Simulation summary

compound  symmetry  system  functional  remark  axial ¹⁸¹Ta hyperfine coupling b (A∥ = a + 2b) [MHz]
monoclinic hafnium dioxide  P21/c  lanthanum–tantalum defect pair (La_Hf–Ta_Hf), charge -1, spin 1/2, about C1 symmetry, nucleus: Ta with 7 O at 1.98 to 2.25 Å, part of the defect and with the most spin  DD-PBE0 on HSE06 geometries  transition-metal guests' couplings missed their lab check; the orbital term is left out, and may be large; the isotropic part lacks core polarization  -70.8